compound & system & theory & remark & result \\
\hline
proton dissociation step [Fe(NH$_{2}$OH)(H$_{2}$O)$_{5}$]^3+ <=> [Fe(NH$_{2}$O)(H$_{2}$O)$_{5}$]^2+ + H^+ in water & ligand, in any protonation state: hydroxylamine & r2SCAN-D4/SMD//B3LYP-D4 with no outer waters and a literature proton hydration energy & the same calculation in ωB97M-V/SMD missed its lab check; the method's mean absolute error on like measurements is 4.0 log units; a ligand is largely a radical, so the oxidation state is only formal & pKa at 25 °C -2.6 \\
the V vacancy on Si/V-terminated C40 VSi2(11-20) & ideal cut, lowest-energy termination & PBEsol & the same calculation in r2SCAN missed its lab check on pure metals' adatoms; a lower form of the defect may exist; may include the magnetism of the slab's underside; uses lower magnetic states in which it wasn't relaxed; this ideal face wouldn't be stable in equilibrium & migration barrier (across [001]) 2.33 eV; activation energy of diffusion, formation plus migration (across [001], stoichiometric crystal at 300 °C) 2.54 eV \\
In$_{2}$O$_{3}$(111) (bixbyite, Ia-3, clean surface) & etch step CH3Cl(g) → CH3 (on 1 O) + Cl (on 2 In) (CH3Cl breaking its C-Cl bond), 1.78 nm² cell & rev-vdW-DF2//r2SCAN+rVV10 & not checked against measurements & adsorption energy before reaction (negative if bound) -0.71 eV; reaction energy (from the separated reactants to the product) -1.75 eV \\
hydroxylated h-La$_{2}$O$_{3}$(0001) (rearranged, surface OH) after OH → F substitution at 2.5 nm⁻² & reaction OH(surface) + 1/2 F2(g) → F(surface) + 1/2 O2(g) + 1/2 H2(g), 1.20 nm² cell & r2SCAN+rVV10 & not checked against measurements & mean reaction energy (from zero up to this coverage) -1.25 eV \\
the gas-phase dissociative ionization e⁻ + Mo(PF3)3 → Mo(PF3)2 + PF3⁺ + 2 e⁻ & - & PBE0-D3(BJ)//ωB97X-D3(BJ) & not checked against measurements; a ground state's spin is unsure & thermochemical threshold energy at 0 K 13.90 eV \\
Al at the Ru(0001)/TiN(111) coincidence interface with N-terminated TiN & most stable site, one solute atom per 1.01 nm², matched at 16:13 surface cells, rotated by 13.9°, TiN strained by 0.3% and 0.3% & r2SCAN & an idealized interface, with no sites tried inside the TiN & shortest Al-N distance from the solute 2.06 Å; shortest Al-Ru distance from the solute 2.71 Å; Bader charge of the Al solute 2.15 e; Voronoi volume of the Al solute 12.5 Å³ \\
aqueous conversion of [Cu(C2H7NO)(OH)(H2O)2]⁺ (square pyramidal, doublet, ligand bound by 1 alcohol OH and 1 amine N, protonated at coordinated alcohol O) to [Cu(C2H6NO)(H2O)3]⁺ (square pyramidal, doublet, ligand bound by 1 alcohol O and 1 amine N) & balanced by liquid water; ligand, in any protonation state: ethanolamine & PBE0-D3(BJ)/SMD//B3LYP-D4 with no outer waters & not checked against measurements & standard Gibbs energy change at 25 °C -3.7 kJ/mol \\
Si(100)-(2×1) with the dangling bond of every dimer atom saturated by one H & In atom (in C2H6In; bonded to 2 C, and to Si of the surface) of the adsorbed product of the step Si-H* + InMe3 → Si-InMe2* + CH4, coverage 0.85 per nm² & r2SCAN ΔSCF on r2SCAN+rVV10 geometries & its lab check passed, but had no case like this; its calibration, in a metal, may not carry over; the product may have lower forms & core-level In 3d5/2 binding energy (from the vacuum level of the adsorbate-free surface, calibrated to one measured line) 449.27 eV \\
the aqueous cleavage of the Al-N bond of Al(OH)2(H2O)-NHAl(OH)2(H2O) (a cluster model of AlN) by HO2⁻ (keeping its O-O bond) & 3 further explicit waters, etchant at 1 mol/L, a path on which the metal first binds the new group & ωB97M-V/C-PCM//B3LYP-D4 & this method missed its lab check; the metal has fewer neighbors than in many solids, so may react far more easily than its film; the metal may hold too few waters; ωB97M-V's barriers on metals are below measured ones; forms with a further bridge, which can be much lower, were left out & Gibbs energy barrier at 25 °C (largest rise from the reactants or any minimum reached first) 59.9 kJ/mol; log10 of the Eyring rate per bond in s⁻¹ (25 °C, 1 mol/L of etchant) 2.3 \\
Se-site substitutional O$_{2}$ in a single layer of InSe in vacuum & - & dielectric-dependent range-separated hybrid r2SCAN & such values missed their lab check & transition level above valence band (0/-2) 2.96 eV; transition level below conduction band (0/-2) 0.21 eV; transition level relative to the vacuum level (0/-2) -3.98 eV \\
clean Mo(110) & MoCl5 adsorbed on a full inhibitor layer of pentanenitrile (bound by BuCN → C5H8N* + ½ H2; 2.6 per nm²), less one molecule per cell,, 1.54 nm² cell & transition-state theory on rev-vdW-DF2//r2SCAN+rVV10 & not checked against measurements; with estimated vibrations & Arrhenius activation energy of molecular desorption (400 °C) 5.40 eV; log10 of the rate constant of molecular desorption in s⁻¹ (250 °C) -34.0; log10 of the rate constant of molecular desorption in s⁻¹ (400 °C) -22.4; log10 of the rate constant of molecular desorption in s⁻¹ (550 °C) -15.1 \\
bare Mo(110) versus amorphous SiO2 with 4.1 OH per nm² & initial uptake of bis(cyclopentadienyl)dihydridomolybdenum after the inhibitor aniline (100 Pa; a layer with a one-molecule gap in each cell wherever it stays), precursor at 10 Pa & transition-state theory on rev-vdW-DF2//r2SCAN+rVV10 (no better than guessing on published processes) & this method missed its lab check on sticking probabilities; first steps on ideal surfaces, not a film's selectivity; one patch of a glass that a learned potential made; the slab has a lower form; this approach missed its lab check on selectivity; uptake on Mo(110) may be too high; uptake on SiO2 may be too high & log10 of the uptake rate on Mo(110) over that on SiO2 (350 °C) 6.5 \\
wurtzite AlN with B on 16.7% of the cation sites, with the dopants filling whole columns along c & stress-free, Al40B8N48 cell & HSE06 & this method missed its lab check & calculated band gap (counting any defect levels) 5.92 eV \\
the sublimation Al2(C4H10NO)2(Me)4(s) → Al2(C4H10NO)2(Me)4(g) (C4H10NO has SMILES CNCCC[O-]) & molecular crystal, space group P21/c, 2 formula units per primitive cell & PBE0-D4//rev-vdW-DF2 & the same calculation in rev-vdW-DF2 missed its lab check on differences between like compounds & static sublimation energy (no vibrations) 119.3 kJ/mol; sublimation enthalpy at 298 K 113.7 kJ/mol; D4 dispersion part of the static sublimation energy 110.8 kJ/mol \\
gas-phase dissociation AlMe2(OH)⁻ → AlMe(OH) + CH3⁻ & - & ωB97M-V//ωB97X-D3(BJ) & not checked against measurements; the ion is at best metastable & dissociation energy at 0 K 3.33 eV \\
gas-phase reaction HF + cyclo[CH2SiH2CH2SiH2] → CH3SiH2CH2SiH2F & second reactant: a molecular model of a carbosilane ring of two Si; surface modeled: a low-k organosilicate & ωB97X-D3(BJ) & - & activation entropy at 298 K and 1 bar (from separated reactants, singlet path) -133.6 J/(mol K); zero-point contribution to the activation enthalpy (from separated reactants, singlet path) -0.5 kJ/mol \\